First-principles data

Formula; Case; Theory; Remark; Stable charge state q at E_F = E_V (4H-SiC) [e]; Stable charge state at the CBM of 4H-SiC [e]
interstitial O near the interfaces of SiO2 on 4H-SiC(0001) and (000-1); 2.2 Å into the 4H-SiC from interface 2, the C face, (000-1), of 4H-SiC against SiO2, bonded to 3 Si at charge +2, bonded to 1 C + 2 Si at charge -2; HISS; "one site in one model; shallow levels aren't counted; includes a wider rearrangement of the stack; involves a charge that breaks a bond of the interface's own; the defect moves or rebonds away from this site; its depth differs with its charge"; 2; -2